According to r2SCAN molecular dynamics, one impact of a neutral 25 eV Ar atom on initially bare Si(100), with buckled dimers (p(2×2)), after adding 8.5 F per nm² (incident along the normal, aimed at a point 0.1 Å from the highest Si atom, on a line that passes 0.78 Å from F 1.4 Å above the top and 0.10 Å from Si at the top, slab at 0 K, depths below the host's highest atom, negative above it) (remark: one trajectory, not a mean) has a r(projectile–nearest atom) at t = 1.2 fs of 3.22 Å, a r(projectile–nearest atom) at t = 7.1 fs of 2.59 Å, a r(projectile–nearest atom) at t = 13 fs of 2.01 Å, a r(projectile–nearest atom) at t = 20.4 fs of 1.63 Å, a r(projectile–nearest atom) at t = 30.6 fs of 1.95 Å and a r(projectile–nearest atom) at t = 52.7 fs of 2.21 Å.